DFT results

Task: estimate the DD-PBE0 on HSE06 geometries result for Zn at the Ga position next to Mn at the Ga position in alpha-gallium nitride (charge -1, spin 2, about Cs symmetry, nucleus: Ga with 4 N at 1.95 Å, 3.2 Å from the atom with the most spin, mean of 2 alike).
Answer: CQ(⁶⁹Ga) -2.00 MHz and spin density integrated over the atom's Voronoi cell 0.004 electrons

Task: estimate the DD-PBE0 on HSE06 geometries result for Mg at the Ga position next to Cl at the O position in beta-gallium oxide in C2/m (charge +1, spin 1/2, on the O site with 3 Ga at a mean 1.91 Å and the Ga site with 6 O at a mean 2.00 Å, about C1 symmetry, nucleus: Ga with 4 O at 1.81 to 1.92 Å, 1.92 Å from the atom with the most spin).
Answer: CQ(⁶⁹Ga) 30.8 MHz and spin density integrated over the atom's Voronoi cell -0.005 electrons